Simulation summary

| formula | case | functional | remark | minimum O–Si distance reached in the cell [angstrom] | minimum Si–Si distance reached in the cell [angstrom] |
|---|---|---|---|---|---|
| disilicon dinitride oxide | lattice O atom given an initial recoil energy, sinoite, lattice axes ordered c < b < a, site with 2 bonds to Si, 200-atom cell, 0 K, primary knock-on directed roughly 3° off one of its bonds, towards the atom at its other end, 3° from the nearest bond direction, 84° from the c axis, line passing 0.1 Å from the Si atom 1.6 Å ahead, single MD trajectory, recoil energy 51.4 eV | r²SCAN molecular dynamics | the pseudopotentials are a few % off in the closest collision | 0.95 | 1.81 |